Computed values

calcium aluminum oxide (CaAl<sub>2</sub>O<sub>4</sub>) (space group P2<sub>1</sub>/m, #11), point defect Ce<sub>Ca</sub>, 1 out of 4 | DD-PBE0 (remark: doubtful) | calculated widest gap near the Fermi level 2.945 eV
intermetallic AgIn<sub>3</sub> (space group Pm-3m, #221), point defect V<sub>In</sub><sup>0</sup> (10-fold site), 24-atom cell, In-rich growth conditions | LDA (remark: doubtful: it includes the strain energy of another functional's geometry) | formation energy 0.7 eV
M-fergusonite LuNbO<sub>4</sub>, point defect Cd<sub>Lu</sub>, 1 out of 4 | HLE16 | net spin moment of the cell 1.004 μB | largest spin moment on one atom 0.099 μB
TaNb3Al12 (space group P2/m), neutral Ta-on-Al antisite (site 3 of 6), 32-atom cell, from the pure elements | MACE-MPA-0 (machine-learned potential) | formation energy 1.5 eV
strontium nickel germanide (SrNiGe<sub>2</sub>) (space group Cmcm, #63) | LDA | density of states within about 0.2 eV of the Fermi level 0.519 states/eV per atom
SrMg2Ti2O7 (space group Imm2), neutral O vacancy (next to 1 Mg and 2 Ti), 24-atom cell | r2SCAN | mean outward shift of the defect site's first shell of neighbours 0.158 Å | largest shift of a host atom 0.344 Å
nickel gallium phosphide (Ni<sub>2</sub>GaP), film with its surfaces parallel to the (010) planes, ≈8-Å-thick layer with the outermost P substituted by Sb, indices in the ordered crystal's lattice basis | r2SCAN | calculated band gap 0.0 eV
Zr3W3N4 (space group C2), (100) surface, 7.8 Å film | HSE12s (remark: doubtful: it includes the strain energy of another functional's geometry) | surface energy 2.1 J/m2
Sc6GeTe5 (space group C2/m), (010) surface, 6.1 Å film | PET-MAD-S 1.6 (machine-learned potential) | surface energy 0.7 J/m2
ScInAl2N4 (space group R-3m) | r2SCAN | formation energy -1.1 eV/atom
intermetallic RuNi<sub>2</sub>Ga<sub>3</sub> (space group P4/mmm, #123) | PBEsol | formation energy -0.4 eV/atom
calcium lanthanum titanium oxide (Ca<sub>3</sub>LaTi<sub>4</sub>O<sub>12</sub>) (space group Pm, #6), vanadium substituting for titanium (site 2 of 2), 1 out of 8 | r²SCAN+D3(BJ)-ATM (remark: doubtful: it includes the strain energy of another functional's geometry) | substitution energy 1.5 eV
magnesium zinc nitride (MgZn<sub>2</sub>N<sub>2</sub>) (space group P-3m1, #164), (11-20) facet, 5.0 Å thick film | r²SCAN+D3(BJ) | electron affinity 4.8 eV
intermetallic ScZrRuCo (space group P4mm, #99) | PBEsol (remark: doubtful) | magnetic moment 0.0 μB/atom
In<sub>2</sub>Ga<sub>3</sub>PSb<sub>4</sub> (space group Cm, #8), point defect V<sub>In</sub><sup>0</sup> (site 1 of 2), 30-atom supercell, elemental reference states | LDA (remark: doubtful: it includes the strain energy of another functional's geometry) | formation energy 1.9 eV
W<sub>3</sub>VS<sub>4</sub>Se<sub>4</sub> (space group Cm, #8) | MVS | density of states within about 0.4 eV of the Fermi level 0.274 states/eV per atom
Ru2AgCu3 (space group Amm2), (010) surface, 7.5 Å film | r2SCAN | work function 4.5 eV
CaLa2Zn (space group Immm) | vdW-DF-cx (remark: doubtful: it includes the strain energy of another functional's geometry) | formation energy -0.1 eV/atom
HfTi4S10 (space group P-3m1), neutral Ti interstitial, 60-atom cell, from the pure elements | r²SCAN+D3(BJ) | formation energy -2.5 eV
intermetallic Y<sub>3</sub>Pd<sub>2</sub>Mg (space group P4/mmm, #123) | PBEsol | volume 23 Å³/atom
calcium nickel silver germanide (CaNiAgGe) (space group P4/nmm, #129), (101) facet, 11.0 Å thick film | HSE06 | calculated band gap 0.0 eV
RuO2 (space group Pa-3), Se substituting for Ru, 12.5% Se | r2SCAN | lattice constant a 4.883 Å | mean distance from the doped site to its 6 nearest neighbours 2.081 Å | change in volume per atom 2.808 %
strontium rhodium palladium germanide (Sr<sub>2</sub>Rh<sub>3</sub>PdGe<sub>4</sub>) (space group P-4m2, #115) | HSE06 | density of states within about 0.4 eV of the Fermi level 0.510 states/eV per atom
intermetallic MgRhZn (space group I4mm, #107), point defect Li<sub>Mg</sub>, 1 out of 9 | PET-MAD-S 1.6 (machine-learned potential) | substitution energy 0.4 eV